With r2SCAN, we obtain for Ir2NiGa (space group P4/mmm) an average Bader volume per Ir atom of 16.8 Å3, an average Bader volume per Ni atom of 9.5 Å3 and an average Bader volume per Ga atom of 9.3 Å3.